We ran PBE0 on CsRbLiSb (space group P21/m) (remark: doubtful: it includes the strain energy of another functional's geometry) and found that its Cs2LiSb–Rb2LiSb mixing energy (Cmcm endmembers as reference) is -0.936 meV atom⁻¹.